Q: What does PBE give for Cr4N (space group P-43m)?
A: The near-Fermi-level density of states (DOS, window half-width ≈ 0.2 eV) is 1.542 states/eV per atom.

Q: What does PBE give for Al2BaFe2 (space group C2/c)?
A: The max. atomic spin moment ms is 1.960 μB.